{"formula": "Ge1 Si2", "sg": "P-3m1, no. 164", "case": "+3.6% biaxial strain in the (0001) plane, other dimensions held", "xc": "GW (G0W0 from PBE)", "calculated minimum direct energy gap [eV]": 1.021}